DFT results

Formula, Functional, "ΔrS(298 K, 1 bar) [J/(mol K)]", ΔZPVE from reactants to products [kJ mol⁻¹]
BCl₃ + AlI₃ → BCl₂I + AlClI₂ (gas-phase ligand exchange), ωB97X-D3(BJ), 22.2, -0.8